First-principles data

## Y₃PdPt₂In₃ (space group P-62m), (11-20) slab, terminated by 2 In over PdPt₂
DFT-r2SCAN results
electron work function: 3.98 eV

## L21 Fe₂TiGa, (110) slab, terminated by Fe₂TiGa over Fe₂TiGa
DFT-r2SCAN results
electron work function: 4.35 eV